Calculated properties

r2SCAN meta-GGA gives Na2La2Ti3O10 (I4/mmm) a shear modulus μ of 67 GPa and a modulus of elasticity in tension of 174 GPa.
r2SCAN meta-GGA gives orthorhombic MgAs (Pbca) a crystallographic density D_x of 3.67 g/cm³, a signed distance to the hull of all other phases (positive above) of 106 meV per atom and a cohesive energy of 2.86 eV atom⁻¹.
r2SCAN meta-GGA gives the (10-11) surface of Zr2PbC (P63/mmc) a surface energy of 1.63 J m⁻².
HSE06 hybrid DFT gives MgGaBO4 (Imma) a calculated band gap of 5.19 eV.
r2SCAN+rVV10 gives triclinic In₂₇Bi₂₅O (P1) a shear modulus μ of 14 GPa and a modulus of elasticity in tension of 37 GPa.
r2SCAN+U gives ScRhV2O8 (Pnnm) a K_0 of 99 GPa.
r2SCAN+U predicts that the (201) surface plane of zeta-divanadium pentoxide (on: anion) has an E_ads(H) on an anion of -1.11 eV.
r2SCAN meta-GGA predicts that the (102) surface of Mn3Fe (Pmmm) has an E_vac − E_F of 4.29 eV.